| Compound | Symmetry | Theory | Volume [Å³ per atom] |
|---|---|---|---|
| CsTaI6 | C2/m | PET-OMat-S (machine-learned potential) | 52.9 |